Simulation summary

tetragonal TiNiCuSi2 (titanium nickel copper silicide) (#119) / MACE-MPA-0 (machine-learned potential) / K_0: 150 GPa
trigonal TiTaN2 (titanium tantalum nitride) (#164) / DFT (PBEsol) / K_0: 312 GPa
cubic Co-Al compound CoAl7 (#225), on the lattice of CoPd7 / PBEsol+SOC / DOS near E_F (about ±0.2 eV): 0.514 states/eV per atom / maximum site-projected spin moment: 0.002 μ_B
tetragonal La-Y-Au-Zn compound La5YAu4Zn2 (#107) / DFT (PBEsol) / DOS near E_F (about ±0.4 eV): 0.886 states/eV per atom / polycrystalline shear modulus in the Voigt-Reuss-Hill approximation: 22.29 GPa / Young's modulus (Voigt–Reuss–Hill average): 60.28 GPa / highest Γ-point phonon frequency of the simulation cell: 148.0 cm-1 / mixing enthalpy with respect to P4/mmm Y3Au2Zn and P4/mmm La3Au2Zn: 6.461 meV per atom / polycrystalline Poisson's ratio ν (Hill average): 0.352